First-principles data

[PET-OMAD-S (machine-learned potential)] hcp iron (#194) (remark: without LO-TO splitting): highest phonon wavenumber at q = 0 (without LO–TO splitting) = 297 1/cm
[GGA-PBE] TeSe₂ (#96), biaxially strained by +2% in the (110) plane: out-of-plane strain normal to (110) = -0.570 %
[r²SCAN+rVV10] CdCl2-type nickel(II) chloride (#166): total magnetic moment per atom = 0.00 μ_B/atom
[MACE-MPA-0 (machine-learned potential)] HgCdSTe (#160) (remark: without LO-TO splitting): highest phonon wavenumber at q = 0 (without LO–TO splitting) = 205 1/cm
[r²SCAN] barium calcium tungstate (Ba₂CaWO₆) (#87), biaxially strained by -4.5% in the (110) plane (remark: doubtful): hole effective mass (harmonic mean over directions) = 2.564 m_e
[GGA-PBE] Ba₂ZrTiO₆ (#123), +3% equibiaxial strain in (100), other strain components zero (remark: doubtful): hole effective mass (harmonic mean over directions) = 1.345 m_e, ΔE vs. the undeformed cell = 26.47 meV atom⁻¹
[GGA-PBE] ZIS (ZnIn₂S₄), isolated sheet, both in-plane lattice constants changed by +1.2% (remark: doubtful): work function φ = 4.48 eV
[HSE06+SOC] HfSSe, sheet: calculated smallest direct gap = 2.285 eV
[HSE06@PBE] ordered WSe₁.₇₅Te₀.₂₅ (#156), biaxially strained by +3% in the (0001) plane: calculated band gap = 0.89 eV
[r²SCAN] In6P5As (C222), -2.4% biaxial strain in the (001) plane: calculated smallest direct gap = 0.901 eV
[PBE+D3(BJ)] InGa5S6 (Cm): enthalpy of formation = -0.69 eV per atom
[GGA-PBE] Mn₆AlGaC₂ (#225), +0.8% strain applied along the [111] axis: volume = 11.1 Å^3/atom